Calculated properties

When WMo2Pt (P42/mmc) is calculated with DFT (PBEsol), the B0 is 301 GPa.
We ran hybrid DFT (HSE06) on Co1 Fe1 O3 (R3c) and found that its net magnetization is 0.00 μ_B/atom.
When Co1 Zr5 (P4/mmm) is calculated with PET-OMat-S (machine-learned potential), the minimum optical phonon frequency ω_min at the Γ point (imaginary modes negative) is 51.00 1/cm.
We ran hybrid DFT (HSE06) on Pb1 Ta2 (Cmcm) and found that its average volume per atom is 19.5 Å3/atom.
We ran DFT (PBEsol) on Ni1 Pd1 Sb1 (F-43m) (remark: without LO-TO splitting) and found that its maximum zone-center phonon frequency (no LO-TO splitting) is 246 1/cm.
When S12 Te1 Y6 (R-3) is calculated with hybrid DFT (HSE06), the average volume per atom is 23.7 Å3/atom.
We ran HSE12s on Bi1 F4 Na1 (I41/amd) and found that its calculated band gap is 6.26 eV.
When As2 In4 N1 Sb1 (Pm) is calculated with PET-OMAD-S (machine-learned potential), the ΔEf is 0.01 eV/atom.